Calculated properties

| compound | system | functional | remark | result |
|---|---|---|---|---|
| clean W(110) | reaction HfCp(NMe2)3 → Hf(C5H5)(NMe2)2* + NMe2* (HfCp(NMe2)3 = (cyclopentadienyl)tris(dimethylamido)hafnium) at a full inhibitor layer of butylamine (bound by BuNH2 → C4H10N* + ½ H2; 6.1 per nm²), less one molecule per cell,, lateral cell area 1.48 nm², under 10 Pa of gas | transition-state theory on r²SCAN+rVV10 | not checked against measurements; from a constrained structure, not a true saddle; the final products' energy is unknown; with estimated vibrations | log10(net TOF / s⁻¹) at 150 °C, without competing reactions -88.7; log10(net TOF / s⁻¹) at 250 °C, without competing reactions -73.1; log10(net TOF / s⁻¹) at 350 °C, without competing reactions -62.5 |
| pristine (100) surface of TiN | reaction [C4H9S]* + Ru(dmbd)(CO)3 → [C4H9S]Ru(dmbd)(CO)2* + CO (Ru(dmbd)(CO)3 = tricarbonyl(2,3-dimethylbutadiene)ruthenium) at a full inhibitor layer of butanethiol (bound by BuSH → C4H9S* + ½ H2; 5.6 per nm²), less one molecule per cell,, lateral cell area 1.78 nm², under 10 Pa of gas | transition-state theory on optB88-vdW//r²SCAN+rVV10 | not checked against measurements; a spectator ligand has slipped on or left its metal; from a constrained structure, not a true saddle; its electronic state is in doubt; the reference layer relaxed to a lower form; the separated products may be too high; with estimated vibrations | log10(net TOF / s⁻¹) at 150 °C, without competing reactions -29.0; log10(net TOF / s⁻¹) at 250 °C, without competing reactions -24.1; log10(net TOF / s⁻¹) at 350 °C, without competing reactions -20.8 |
| clean Mo(110) | reaction MoO2Cl2 → MoO2Cl* + Cl* at a full inhibitor layer of 1-hexyne (bound by BuCCH → C6H9* + ½ H2; 5.9 per nm²), less one molecule per cell,, lateral cell area 1.54 nm², under 10 Pa of gas | transition-state theory on rev-vdW-DF2//r²SCAN+rVV10 | not checked against measurements; from a constrained structure, not a true saddle; the rate leaves out the wait in a deeper state, so may be far too fast; the top may be a constrained point on the way into the layer; with estimated vibrations | log10(net TOF / s⁻¹) at 250 °C, without competing reactions -2.8; log10(net TOF / s⁻¹) at 400 °C, without competing reactions -2.3; log10(net TOF / s⁻¹) at 550 °C, without competing reactions -1.9 |
| clean Ru(0001) | reaction C5H14NSi* + NH3 → SiMe3(NMe2) + NH2* at a full inhibitor layer of (dimethylamino)trimethylsilane (bound by SiMe3(NMe2) → SiC5H14N* + ½ H2; 1.9 per nm²), lateral cell area 1.57 nm², under 10 Pa of gas | transition-state theory on optB88-vdW//r²SCAN+rVV10 | r2SCAN+rVV10 missed its lab check on layers' densities and losses; the loss may only thin the layer | log10(net TOF / s⁻¹) at 150 °C, without competing reactions -6.7; log10(net TOF / s⁻¹) at 250 °C, without competing reactions -5.1; log10(net TOF / s⁻¹) at 350 °C, without competing reactions -4.0; log10(net TOF / s⁻¹) at 450 °C, without competing reactions -3.2 |
| amorphous HfO2 with 6.7 OH per nm² | reaction O-[C5H13O2Si]* + Hf(NMe2)4 → O-Hf(NMe2)3* + [C5H13O2Si]NMe2* (Hf(NMe2)4 = tetrakis(dimethylamido)hafnium) at a full inhibitor layer of trimethoxy(propyl)silane (bound by Si(nPr)(OMe)3 + H* → SiC5H13O2* + CH4O; 2.5 per nm²), less one molecule per cell,, 1.19 nm² cell, gas at 10 Pa | transition-state theory on HSE06-D3(BJ)//r²SCAN+rVV10 | not checked against measurements; a by-product's leaving isn't counted; from a constrained structure, not a true saddle; one patch of a glass that a learned potential made; other bonds change too; the product can fall back, so it assumes a further step that takes 1 s; the true top may be higher; with estimated vibrations | log10(net TOF / s⁻¹) at 150 °C, without competing reactions -19.6; log10(net TOF / s⁻¹) at 250 °C, without competing reactions -19.8; log10(net TOF / s⁻¹) at 350 °C, without competing reactions -20.0 |
| a-SiO₂ (4.1 OH/nm²) | reaction [CHO2]* + MoO2Cl2 → Cl* + [CHO2]MoO2Cl at a full inhibitor layer of HCOOH (bound by HCOOH + OH* → CHO2* + H2O; 4.1 per nm²), less one molecule per cell,, lateral cell area 1.45 nm², under 10 Pa of gas | transition-state theory on optB88-vdW//r²SCAN+rVV10 | not checked against measurements; one patch of a glass that a learned potential made; the slab has a lower form; with estimated vibrations | log10(net TOF / s⁻¹) at 250 °C, without competing reactions -6.8; log10(net TOF / s⁻¹) at 400 °C, without competing reactions -5.5; log10(net TOF / s⁻¹) at 550 °C, without competing reactions -4.6 |
| clean Cu(111) | reaction Hhfac → C5HF6O2* + H* (by C-H scission; Hhfac = hexafluoroacetylacetone (enol)), lateral cell area 0.88 nm², under 10 Pa of gas | transition-state theory on r²SCAN+rVV10 | this method missed its lab check on sticking probabilities; assumes that the H is carried off; with estimated vibrations | log10(net TOF / s⁻¹) at 150 °C, without competing reactions -7.9; log10(net TOF / s⁻¹) at 250 °C, without competing reactions -6.4; log10(net TOF / s⁻¹) at 350 °C, without competing reactions -5.4; log10(net TOF / s⁻¹) at 450 °C, without competing reactions -4.6 |
| OH-terminated amorphous Ta₂O₅ (4.7 groups/nm²) after MoCl₅ chemisorption to give MoCl₄* and Cl* (optimized product with one O lost from the surface to Mo) | reaction MoOCl4* + H2 → MoHCl4(OH)*, lateral cell area 1.27 nm², under 10 Pa of gas | transition-state theory on rev-vdW-DF2//r²SCAN+rVV10 | not checked against measurements; a higher saddle may lie on the way; one patch of a glass that a learned potential made; the precursor's own reaction is doubtful; the product can fall back, so it assumes a further step that takes 1 s; the reference surface relaxed to a lower form; the slab has a lower form; with estimated vibrations | log10(net TOF / s⁻¹) at 150 °C, without competing reactions -23.0; log10(net TOF / s⁻¹) at 250 °C, without competing reactions -20.9; log10(net TOF / s⁻¹) at 350 °C, without competing reactions -19.4; log10(net TOF / s⁻¹) at 450 °C, without competing reactions -18.4 |
| Si(100)-(2×1):H with one H per dimer atom | reaction Si-H* + Ru(tmm)(CO)3 → Si-Ru(CO)3(tmm·H)* (Ru(tmm)(CO)3 = tricarbonyl(trimethylenemethane)ruthenium) at a full inhibitor layer of butylphosphonic acid (bound by BuPO3H2 + H* → PC4H10O3* + H2; 5.1 per nm²), lateral cell area 1.18 nm², under 10 Pa of gas | transition-state theory on r²SCAN+rVV10 | not checked against measurements; a surface atom is drawn up, over an unknown barrier; from a constrained structure, not a true saddle; its electronic state is in doubt; other bonds change too; the final products' energy is unknown; with estimated vibrations | log10(net TOF / s⁻¹) at 150 °C, without competing reactions -69.1; log10(net TOF / s⁻¹) at 250 °C, without competing reactions -55.8; log10(net TOF / s⁻¹) at 350 °C, without competing reactions -46.7 |
| a-Si₃N₄ with 4.3 F/nm² and 4.3 NH/nm² | reaction N-H* + RuO4 → N-RuO3(OH)*, lateral cell area 1.16 nm², under 10 Pa of gas | transition-state theory on r²SCAN+rVV10 | this method missed its lab check on sticking probabilities; a lower path may exist; a structure isn't fully relaxed; its edge-sharing tetrahedra may be unusually reactive; one patch of a glass that a learned potential made; the product can fall back, so it assumes a further step that takes 1 s; the slab has a lower form; with estimated vibrations | log10(net TOF / s⁻¹) at 150 °C, without competing reactions -20.8; log10(net TOF / s⁻¹) at 250 °C, without competing reactions -19.4; log10(net TOF / s⁻¹) at 350 °C, without competing reactions -18.4; log10(net TOF / s⁻¹) at 450 °C, without competing reactions -17.6 |
| a-Al₂O₃ (7.2 OH/nm²) | reaction AlMe3 → AlMe2* + Me* (AlMe3 = trimethylaluminium) at a full inhibitor layer of bis(dimethylamino)dimethylsilane (bound by SiMe2(NMe2)2 + H* → SiC4H12N* + C2H7N; 1.8 per nm²), lateral cell area 1.11 nm², under 10 Pa of gas | transition-state theory on ωB97M-V//r²SCAN+rVV10 | not checked against measurements; from a constrained structure, not a true saddle; one patch of a glass that a learned potential made; the product can fall back, so it assumes a further step that takes 1 s; the slab has a lower form; the true top may be higher; with estimated vibrations | log10(net TOF / s⁻¹) at 150 °C, without competing reactions -11.4; log10(net TOF / s⁻¹) at 250 °C, without competing reactions -9.3; log10(net TOF / s⁻¹) at 350 °C, without competing reactions -9.9 |
| hydroxylated m-ZrO₂(-111) surface (4.5 bridging OH/nm²) | reaction O-[C3H9Si]* + HfCl4 → O-HfCl3* + [C3H9Si]Cl at a full inhibitor layer of (dimethylamino)trimethylsilane (bound by SiMe3(NMe2) + H* → SiC3H9* + C2H7N; 3.0 per nm²), lateral cell area 1.33 nm², under 10 Pa of gas | transition-state theory on ωB97M-V//r²SCAN+rVV10 | not checked against measurements; from a constrained structure, not a true saddle; the top may be a constrained point on the way into the layer; with estimated vibrations | log10(net TOF / s⁻¹) at 150 °C, without competing reactions -5.7; log10(net TOF / s⁻¹) at 250 °C, without competing reactions -4.6; log10(net TOF / s⁻¹) at 350 °C, without competing reactions -3.8 |
| 4H-SiC(0001) with each outermost Si atom capped by a single OH | reaction Ru(tmm)(CO)3 → Ru(tmm)(CO)2* + CO (Ru(tmm)(CO)3 = tricarbonyl(trimethylenemethane)ruthenium), lateral cell area 0.98 nm², under 10 Pa of gas | transition-state theory on optB88-vdW//r²SCAN+rVV10 | r2SCAN+rVV10 missed its lab check on sticking probabilities; a higher saddle may lie on the way; on the hexagonally stacked one of this polytype's two terraces | log10(net TOF / s⁻¹) at 150 °C, without competing reactions -14.5; log10(net TOF / s⁻¹) at 250 °C, without competing reactions -11.7; log10(net TOF / s⁻¹) at 350 °C, without competing reactions -9.7; log10(net TOF / s⁻¹) at 450 °C, without competing reactions -8.3 |